Simulation summary

Crystal; Space group; Method; ΔE_mix vs. P63mc GaP and P63mc InP [meV per atom]
Ga2InP3; Cmc2_1; PET-OMAD-S (machine-learned potential); 4.032